First-principles data

crystal  symmetry  theory  formation energy [eV/atom]
LiMnPt2  I4/mmm, no. 139  DFT (r2SCAN)  -0.67
Zr19O4N17  R3m, no. 160  DFT (r2SCAN)  -2.15
LaAcO2(O2)  C2/m, no. 12  r2SCAN+rVV10  -3.17
Lu3Ru2Ge3  Cmcm, no. 63  DFT (r2SCAN)  -0.82